Crystal & Symmetry & Theory & Result \\
\hline
YbNiSn & Pnma, #62 & r2SCAN meta-GGA & ħω_p 2.85 eV; rms band velocity at the Fermi level 2.54 ×10⁵ m/s; product of resistivity and mean free path 17.0 ×10⁻¹⁶ Ω m²; ω_p,min 2.20 eV; largest intraband plasma frequency 3.37 eV; resistivity scaling figure of merit ρλ for the best axis 11.9 ×10⁻¹⁶ Ω m² \\
Sr3BiFe2O9 & P-3m1, #164 & r2SCAN+U & strontium 4d density of states at the Fermi energy per eV per strontium atom 0.001; bismuth 6s density of states at the Fermi energy per eV per bismuth atom 0.025; bismuth 6p density of states at the Fermi energy per eV per bismuth atom 0.010; iron 3d density of states at the Fermi energy per eV per iron atom 0.11; oxygen 2p density of states at the Fermi energy per eV per oxygen atom 0.075 \\